Computed values

r²SCAN gives Cr substituting for Al (Cr$_{Al}$) in ordered AlSb$_{0.125}$As$_{0.875}$ (F$\bar{4}$3m) (ordered-alloy host, Wyckoff position 16e, coordinated by 3 As and 1 Sb (mean bond length 2.49 Å)) a Bader charge of the Cr atom in charge state +1 of 0.97 e, a Bader charge of the Cr atom in charge state 0 of 0.95 e and a Bader charge of the Cr atom in charge state -1 of 0.86 e.